formula	functional	base-10 logarithm of the per-site reverse rate constant in s⁻¹ at 300 °C and unit coverages	log10 of the reactive sticking coefficient at 300 °C
dissociation of adsorbed SiH3OCH3 into adsorbed CH3O and SiH3 on Si-terminated ZrSi2(021) (lattice parameters c < a < b)	harmonic transition-state theory on RPBE//rev-vdW-DF2	-1.0	-8.1